DFT results

r2SCAN+rVV10 predicts that monoclinic ZrO₂, space group P21/c, with Si substituted on 6.25% of the cation sublattice (epitaxial constraint: polar phase (001), biaxial strain -2%, orientation of lowest energy for this phase, 1 SQS, Zr₃₀Si₂O₆₄) (remark: the monoclinic phase is strongly distorted) has a mean Bader charge of Si of 3.30 e, a mean Bader charge of Zr of 2.68 e and a mean Bader charge of O of -1.36 e.